DFT results

Task: estimate the DFT-PBEsol result for the band of the bend of GeH bonded to three Si (2 modes per cell) at the reacting site after the step GeH4(g) → GeH3* + H* (at neighbouring atoms of two dimers in one row (bare Ge and bare Ge)) on pristine Si(001)(2×1) (slab model with a cell area of 2.4 nm²) (remark: the product may have lower forms).
Answer: harmonic freq. (intensity-weighted avg.) 540 cm⁻¹

Task: estimate the RPBE at r2SCAN's lattice result for C on O's site next to interstitial K in alpha-quartz SiO2 [P3221] (charge 0, C1 symmetry, local vibrational mode: the highest of 2, in a phonon gap) (remark: its lab check passed, but had no case like this).
Answer: harmonic frequency ω 971 cm⁻¹

Task: estimate the rev-vdW-DF2 result for the band of the antisymmetric Si-N stretch of N bonded to Hf and two Si (mixed with the Hf-N stretch of N bonded to Hf and two Si; one mode per cell) at the reacting site after the step Hf(NEtMe)4 → Hf(NEtMe)3* + NEtMe* on Si3N4(0001) (β phase, clean surface) (slab model with a cell area of 1.5 nm²) (remark: such values missed their lab check in r2SCAN+rVV10; the product may have lower forms).
Answer: harmonic frequency ω 920 cm⁻¹

Task: estimate the RPBE at r2SCAN's lattice result for the H(i)–Va(Si) complex in 4H-SiC (4H polytype, charge -1, C3v symmetry, local vibrational mode: the highest of 3, mainly a stretch of C-H) (remark: the ground state's spin is unsure).
Answer: harmonic frequency ω 2980 cm⁻¹

Task: estimate the rev-vdW-DF2 result for the band of the rock of CH3 bonded to Si (the highest in wavenumber of 3 such; 3 modes per cell) at the reacting site after the step O-H* + SiMe3(NMe2) → O-SiMe3* + HNMe2 on hydroxylated wurtzite ZnO(0001), with 5.6 bridging OH per nm² (1.1 nm² cell) (remark: such values missed their lab check in r2SCAN+rVV10; the slab has an unscreened polarization field; the product may have lower forms).
Answer: harmonic freq. (intensity-weighted avg.) 817 cm⁻¹

Task: estimate the rev-vdW-DF2 result for the band of the scissor of CH2 bonded to C and S (one mode per cell) at the reacting site after the step EtSH → SEt* + H* (EtSH dissociates at a bond to H) on clean Co(0001) (slab model with a cell area of 0.8 nm²) (remark: such values missed their lab check in r2SCAN+rVV10; the product may have lower forms).
Answer: harmonic frequency ω 1402 cm⁻¹

Task: estimate the PBEsol at r2SCAN's lattice result for the H(i)–N(O) complex in MgO (charge 0, C3v symmetry, local vibrational mode: the 2nd highest of 2, a bend or wag of H across its bond to N, 2-fold degenerate).
Answer: harmonic frequency ω 1210 cm⁻¹

Q: What does DFT-r2SCAN give for the Si(Ge)–N(Ge) complex in Ge (at the measured lattice, charge 0, Cs symmetry, local vibrational mode: the 2nd highest of 5)?
A: The harmonic frequency ω is 491 cm⁻¹, the harmonic wavenumber for a supercell of 64 lattice sites with single-k-point sampling is 475 cm⁻¹, the ν̃_harm (¹⁴N → ¹⁵N at the defect's N) is 477 cm⁻¹ and the harmonic wavenumber for ²⁸Si → ³⁰Si isotopic substitution at the Si atom of the defect is 489 cm⁻¹.

Q: What does r2SCAN+rVV10 give for the band of the antisymmetric C-H stretch of CH3 bonded to Si (6 modes per cell) at the reacting site after the step O-H* + SiMe3Cl → O-SiMe3* + HCl on hydroxylated m-HfO2(-111) surface (OH coverage: 2.3 nm⁻² terminal, 2.3 nm⁻² bridging) (slab model with a cell area of 1.3 nm²) (remark: such values missed their lab check in r2SCAN+rVV10; the product may have lower forms)?
A: The harmonic freq. (intensity-weighted avg.) is 3088 cm⁻¹, the Morse-estimated fundamental ν_01 is 2960 cm⁻¹ and the harmonic frequency ω of the deuterated analog (D for H) is 2283 cm⁻¹.

Task: estimate the ωB97X-D3(BJ) result for gaseous LaI3⁺ (doublet, rearranged, cation of: lanthanum triiodide).
Answer: ω_harm (mode 1 of 6, numbered by increasing wavenumber) 30 cm⁻¹, ω_harm (mode 2 of 6, numbered by increasing wavenumber) 34 cm⁻¹, ω_harm (mode 3 of 6, numbered by increasing wavenumber) 109 cm⁻¹, ω_harm (mode 4 of 6, numbered by increasing wavenumber) 150 cm⁻¹, ω_harm (mode 5 of 6, numbered by increasing wavenumber) 204 cm⁻¹ and ω_harm (mode 6 of 6, numbered by increasing wavenumber) 236 cm⁻¹

Q: What does DFT-r2SCAN give for the Ca(Al)–C(O) complex in alpha-Al2O3 [R-3c, No. 167] (charge +1, C1 symmetry, local vibrational mode: the highest of 2) (remark: its lab check passed, but had no case like this)?
A: The harmonic frequency ω is 965 cm⁻¹, the harmonic wavenumber for a supercell of 80 lattice sites with single-k-point sampling is 974 cm⁻¹ and the ω_harm (¹²C → ¹³C at the defect's C) is 940 cm⁻¹.

Q: What does DFT-r2SCAN give for the H(i)–Al(Ga) complex in GaN (charge +1, Cs symmetry, local vibrational mode: the 3rd highest of 6, in a phonon gap) (remark: its lab check passed, but had no case like this)?
A: The harmonic frequency ω is 514 cm⁻¹.